Within HSE06 on r2SCAN+rVV10 geometries, a free-standing (011) film of 8 cation layers cut from polar orthorhombic (Pca21) Hf0.5Zr0.5O2 (polar axis c, Hf and Zr in alternate planes, in-plane lattice relaxed, with areas as cut, with 1 × (OH⁻ added on the positive face and H⁺ added on the negative face) per 37 Å² cell) (remark: not checked against measurements; sensitive to the arrangement of H; the k-mesh can miss a band edge) is found to have a bulk-based EA of the positively polarized surface of 2.42 eV and an EA (bulk band edge, negative polar face) of 1.26 eV. a free-standing (100) film of 5 cation layers cut from tetragonal (P42/nmc) ZrO2 (indexed on a 3.6 × 3.6 × 5.2 Å cell, bare) was studied in one-shot HSE06 on r2SCAN+rVV10 orbitals and geometries (remark: not checked against measurements; the k-mesh can miss a band edge), where its bulk-referenced electron affinity (average of the two surfaces) equals 0.99 eV. a free-standing (111) slab of polar orthorhombic (Pca21) HfO₂ with 2 cation layers (polar axis c, bare) was studied in one-shot HSE06 on r2SCAN+rVV10 orbitals and geometries (remark: not checked against measurements; the k-mesh can miss a band edge), where its bulk-based EA of the positively polarized surface equals 1.44 eV and its EA (bulk band edge, negative polar face) equals 2.26 eV.